Q: What does DD-PBE0 on HSE06 geometries give for Os on Al's site in alpha-Al2O3 (R-3c) (charge +2, spin 3/2, about C3 symmetry, nucleus: Al with 6 O at 1.84 to 1.96 Å, 3.33 Å from the atom with the most spin, mean of 3 alike)?
A: The ²⁷Al C_Q is -2.13 MHz and the N↑ − N↓ in the atom's Voronoi cell is 0.005 electrons.

Q: What does r2SCAN on HSE06 geometries give for a gallium–vacancy defect pair (Ga(Al)–Va(N)) in 2H-aluminum nitride (charge -2, spin 1/2, about Cs symmetry, nucleus: Al with 4 N at 1.88 to 1.91 Å, 3.32 Å from the atom with the most spin, mean of 2 alike)?
A: The ²⁷Al C_Q is -2.99 MHz and the N↑ − N↓ in the atom's Voronoi cell is 0.006 electrons.